When interstitial H in amorphous Sn-Zn oxide (Sn:Zn = 1:1) is calculated with HISS (remark: a learned potential made the glass; the activation energy is too high, to judge by measurements on In-Ga-Zn oxides), the SD across samples of the long-range migration barrier (from the deepest site), charge +1 is 0.12 eV.